According to PBE0-D3(BJ) on r²SCAN+rVV10 geometries, the reaction S-S + HCl → S-Cl + H-S of one molecule with one S-S bond in GeS2 with an amorphous structure (scissile homonuclear S–S bond of 2.05 Å, picked for low TS energy, attacked S bound to 1 S and 1 Ge, leaving S bound to 1 S and 1 Ge at an angle of 100° to the bond) (remark: a learned potential made the glass) has a calculated Γ-point band gap of the cell before the molecule is introduced of 3.29 eV and a calculated Γ–Γ gap of the periodic cell at the reactant-complex geometry of 3.28 eV. According to PBE0-D3(BJ) on r²SCAN+rVV10 geometries, the reaction La-O + CH3OH → La-OCH3 + H-O of one molecule with one La-O bond in La2Si2O7 with an amorphous structure (at one typical 2.64 Å bond of the attacked LaO8 unit, leaving-group O attached to 1 Si and 3 La, its other bonds at 94°, 98° and 113° to this one) (remark: a learned potential made the glass) has a calculated Γ-point band gap of the cell before the molecule is introduced of 6.96 eV, a calculated Γ–Γ gap of the periodic cell at the reactant-complex geometry of 7.00 eV, a calculated supercell bandgap at the Γ point in the transition state of 6.42 eV and a calculated E_g(Γ) of the product cell of 6.55 eV. According to PBE0-D3(BJ) on r²SCAN+rVV10 geometries, the reaction Si-Si + HCl → Si-Cl + H-Si of one molecule with one Si-Si bond in hydrogenated amorphous silicon, with 10% H (modelled as H12Si108) (at one 2.43 Å bond picked for a low product, with the attacked Si bonded to 4 Si, and the leaving Si to 4 Si at angles of 62°, 91° and 119° to the bond) (remark: a learned potential made the glass) has a calculated Γ-point band gap of the cell before the molecule is introduced of 2.23 eV. At the PBE0-D3(BJ) on r²SCAN+rVV10 geometries level, the reaction Al-O + HF → Al-F + H-O of one molecule with one Al-O bond in MgAl2O4 with an amorphous structure (one site selected for a low-lying product, d(Al–O) = 1.75 Å, attacked Al with 4 O neighbors, leaving O with 2 Al and 1 Mg, ∠ at O = 96° and 132° from this bond) (remark: a learned potential made the glass) shows a calculated Γ-point band gap of the cell before the molecule is introduced of 6.06 eV.